Simulation summary

compound	space group	system	functional	remark	result
Hf4NbCN4	Cm, No. 8	neutral vacancy on the N sublattice (site 4 of 4), 30-atom cell, from the pure elements	PBEsol	-	E_f 3.38 eV
Na2HgSnSe4	I-4, No. 82	(100)-oriented surface, 10.1 Å film	HSE06	-	calculated bandgap energy 2.53 eV
ZrS	P4/nmm	Lu substituting for Zr, 1 in 16	r²SCAN	-	a-axis lattice constant 3.613 angstrom; cell parameter along the c axis 5.538 angstrom; doped-site bond distance d_avg, averaged over the 6 nearest neighbours 2.670 angstrom; ΔV/V (per-atom volumes) 0.476 %
Ti3NbCo8	Cm, No. 8	substitutional Ta on the Ti site (next to 12 Co and 4 Ti), 1 in 9	r²SCAN	-	energy of substitution 0.28 eV
CaMgP2Te5Se	P1	-	rev-vdW-DF2	-	calculated bandgap energy 1.17 eV
Al2PAs	P1, No. 1	substitutional Si on the As site (site 4 of 4), 1 in 8	LDA	doubtful: it includes the strain energy of another functional's geometry	energy of substitution 2.11 eV
Ga7BAs4Sb4	Amm2, No. 38	substitutional Se on the As site (site 1 of 3), 1 in 8	r²SCAN	doubtful	energy of substitution 0.43 eV
Fr2AgAuCl6	I4/mmm	neutral Cl vacancy (next to 1 Ag), 30-atom cell	BEEF-vdW	doubtful	total spin magnetic moment of the cell 0.101 μ_B; highest spin moment of any atom 0.038 μ_B
hexagonal lithium peroxide	-	substitutional Zn on the Li site (site 1 of 2), 1 in 36	AM05	-	total spin magnetic moment of the cell 0.925 μ_B; highest spin moment of any atom 0.058 μ_B
Ag9Cu	P4/m	(110) surface, 13.5 Å film	r²SCAN	-	DOS within ~0.2 eV of E_F 0.274 states/eV per atom
Sc3Zr	P4/mmm, No. 123	(110)-oriented surface, 9.0 Å film	vdW-DF2	doubtful: it includes the strain energy of another functional's geometry	surface energy σ 1.09 J/m^2
MgAg2SiS4	I-42m	-	PET-MAD-S 1.6+D3(BJ) (machine-learned potential)	-	C44 16.26 GPa; maximum zone-centre phonon frequency ω_max of the modelled cell 504.8 1/cm; polycrystalline Poisson's ratio ν (Hill average) 0.391; polycrystalline longitudinal sound velocity 4.611 km/s; speed of sound (shear waves, polycrystal) 1.948 km/s; Debye temperature from elastic wave velocities 236.6 K
Mg8LaZn4	I4/mmm, No. 139	neutral vacancy on the Mg sublattice (12-fold site), 52-atom cell, from the pure elements	r²SCAN	doubtful	E_f 1.37 eV
CsRbSb2S4	C2, No. 5	-	PET-OMat-S+D3(BJ) (machine-learned potential)	-	V/N 33.7 Å3/atom
TaV2Ru	F-43m, No. 216	(110)-oriented surface, 6.5 Å film	TM	-	workfunction 4.72 eV
K7NbAs4	Pmn21, No. 31	substitutional Sr on the K site (3-fold site), 1 in 14	PBEsol	-	energy of substitution -0.12 eV
LaPtInGa2	P4/nmm, No. 129	neutral Pt-on-La antisite defect, 30-atom cell	HSE06	-	DOS within ~0.4 eV of E_F 0.370 states/eV per atom
VMnIr2	P4/mmm, No. 123	substitutional Ru on the Ir site, 1 in 16	r2SCAN+rVV10	doubtful: it includes the strain energy of another functional's geometry	energy of substitution 0.71 eV
Zr4SnS8	R-3m, No. 166	neutral native S interstitial, 26-atom cell, from the pure elements	MS1	doubtful: it includes the strain energy of another functional's geometry	E_f 1.16 eV
Sc5SbSe5	-	(100) film, about 12 Å thick (on the ordered crystal's own axes), with Al for the outermost Sc	HSE06	-	calculated bandgap energy 0.00 eV
Cs2RbAg3As2	R-3m, No. 166	-	PET-MAD-S 1.6+D3(BJ) (machine-learned potential)	-	V/N 31.6 Å3/atom
Hf3Zr3GaBi2	P-62m, No. 189	neutral Hf-on-Zr antisite defect, 27-atom cell, from the pure elements	HSE06	doubtful: it includes the strain energy of another functional's geometry	E_f 0.43 eV
ZrTiSi	P4/nmm, No. 129	(100)-oriented surface, 7.5 Å film	r²SCAN	-	surface energy σ 2.29 J/m^2
Ba5Ga2Bi5	C2/m, No. 12	(110)-oriented surface, 4.5 Å film	HISS	-	DOS within ~0.2 eV of E_F 0.372 states/eV per atom
Mn4GeS8	F-43m, No. 216	-	r2SCAN+rVV10	-	total magnetic moment per atom 1.19 Bohr magnetons per atom
YCrO4	I41/amd	(110) surface, 10.0 Å film	GAM	-	calculated bandgap energy 0.00 eV
MgAc2NiO6	Fm-3m, No. 225	substitutional N on the O site, 1 in 24	r²SCAN	-	a-axis lattice constant 7.825 angstrom; doped-site bond distance d_avg, averaged over the 2 nearest neighbours 1.962 angstrom; ΔV/V (per-atom volumes) 0.392 %
Ta4Si3	I4/mmm	-	PBEsol	-	V/N 15.7 Å3/atom
Sn2GeSi	P-3m1, No. 164	neutral Ge-on-Sn antisite defect (next to 1 Ge and 3 Sn), 32-atom cell	HSE12s	-	DOS within ~0.4 eV of E_F 0.158 states/eV per atom
AgInSe2O8	C2/m, No. 12	-	MACE-MPA-0 (machine-learned potential)	-	V/N 16.2 Å3/atom
Ca3Pd2Ga3Ge	P-62m, No. 189	(10-10)-oriented surface, 6.3 Å film	r²SCAN	-	average nearest-neighbour interatomic distance 2.725 angstrom; slab thickness d between the centres of the outermost atoms 5.013 angstrom; minimum atomic pair distance r_min 2.580 angstrom
ZrMo3C2N2	C2/m	-	PBEsol	-	E_form -0.51 eV/atom